First-principles data

r2SCAN+rVV10 predicts that a 2D sheet of BiAsSe3 (space group R3m, No. 160) (2 layers) has a cleavage energy of 0.33 J/m².

HSE06 hybrid DFT gives the (10-10) face of Y2ScGa6 (space group P6/mmm, No. 191) (6.3 Å film) a computed band gap of 0.00 eV.

sX-LDA predicts that the (010) surface of Ga3AlBAs5 (space group Cm) (7.7 Å film) has a computed smallest direct gap of 1.333 eV.

PBEsol+D3(BJ) gives the (110) face of NaCdSbS3 (space group C2/c, No. 15) (8.5 Å film) (remark: doubtful: it includes the strain energy of another functional's geometry) a surface energy of 0.56 J/m².

DFT-LDA predicts that HfPtGe (space group Pnma, No. 62) (remark: doubtful: it includes the strain energy of another functional's geometry) has a formation energy of -0.97 eV per atom.

r2SCAN meta-GGA predicts that the (100) surface of MgAg2TiSe4 (space group I-4) (8.9 Å film) has a surface energy of 0.41 J/m².

DFT-LDA gives the (010) face of Au4InSn2 (space group Pbam, No. 55) (10.4 Å film) (remark: doubtful: it includes the strain energy of another functional's geometry) a surface energy of 0.97 J/m².

mBEEF gives a Ge substitutional on Ga in In3Ga2N5 (space group I-4m2, No. 119) (1 in 10) (remark: doubtful: it includes the strain energy of another functional's geometry) a substitution energy of 0.99 eV.

DFT (PBEsol) gives the (010) face of Cu2CdGeSeTe3 (space group Cm, No. 8) (12.8 Å film) a surface energy of 0.54 J/m².

r2SCAN-L gives Hf substituting for Ti (13-fold site) in Ti6FeIn2 (space group P-62m) (1 in 18) a density of states within about 0.4 eV of the Fermi level of 1.185 states/eV per atom.

DFT (PBEsol) predicts that a (010)-oriented slab of GdSi (about 8 Å thick, with Zr for the outermost Gd) has a net magnetic moment of 1.77 μB per atom.

DFT-LDA gives a (11-20) film of Pd2AsTe (about 8 Å thick, with S for the outermost Te) a work function of 5.28 eV.

r2SCAN meta-GGA gives In3Al3PAs5 (space group Pm, No. 6) a lattice constant a of 7.163 Å, a lattice constant b of 4.136 Å and a lattice constant c of 10.16 Å.

r2SCAN meta-GGA predicts that a neutral Ag-on-Au antisite (next to 3 Ag, 7 Au and 2 Pt) in PtAu4Ag (space group Cmc21) (36-atom cell) has a mean outward shift of the defect site's first shell of neighbours of -0.005 Å and a largest shift of a host atom of 0.012 Å.

mBEEF gives a neutral Se-site vacancy (next to 4 Pb and 2 Sn) in Pb3SnSe3Te (space group Amm2, No. 38) (32-atom cell, from the pure elements) (remark: doubtful: it includes the strain energy of another functional's geometry) a formation energy of 2.31 eV.

In the lab, undoped Ca3V2O8 (R3c) shows an optical gap of 3.5 eV (fundamental absorption boundary, optical absorption). HSE06 hybrid DFT predicts that a K substitutional on Ca (site 1 of 2) in Ca3V2O8 (space group C2/m, No. 12) (16.7% K) has a computed widest gap near the Fermi level of 4.209 eV, a computed gap between filled and empty levels of 0.000 eV, a net spin moment of the cell of 1 μB and a largest spin moment on one atom of 0.210 μB.

HSE06 hybrid DFT gives the (11-20) face of BaRhBiO6 (space group P312, No. 149) (5.4 Å film) a computed band gap of 1.33 eV.

r2SCAN meta-GGA predicts that Ir3RhCo4 (space group R3m, No. 160) has a formation energy of 0.06 eV per atom.

r2SCAN meta-GGA predicts that a Fe substitutional on Co (site 4 of 4) in Co7Cu (space group R-3m, No. 166) (14.3% Fe) has a lattice constant a of 2.489 Å, a lattice constant c of 49.35 Å, a mean distance from the doped site to its 12 nearest neighbours of 2.527 Å and a change in volume per atom of 1.333 %.

vdW-DF-C09 gives InGaAl4As6 (space group Cm, No. 8) a computed widest gap near the Fermi level of 1.118 eV and a computed gap between filled and empty levels of 1.118 eV.

r2SCAN+SOC predicts that a neutral N-site vacancy (site 2 of 4) in In3N2P (space group P3m1, No. 156) (36-atom cell) has a density of states within about 0.4 eV of the Fermi level of 0.132 states/eV per atom.

DFT (PBEsol) gives a neutral Cu vacancy in LuScCu2O2Se2 (space group P4mm) (32-atom cell) a computed widest gap near the Fermi level of 1.279 eV and a computed gap between filled and empty levels of 0.000 eV.

SevenNet-l3i5+D3(BJ) (machine-learned potential) gives a 2D sheet of Mo4Se7S (space group R3m, No. 160) (1 layer) a cleavage energy of 0.54 J/m².

MACE-MPA-0 (machine-learned potential) gives a C substitutional on N (site 1 of 3) in YSc4N5 (space group R-3m, No. 166) (1 in 15) a substitution energy of 3.67 eV.